Calculated properties

We ran r²SCANh on La8Ti7IrNb7MoO48 (space group P1) and found that its atomic volume is 13 Å³ per atom.

We ran r²SCAN+rVV10 on Cs2Cd2AsI3 (space group P-4m2) and found that its atomic volume is 40 Å³ per atom.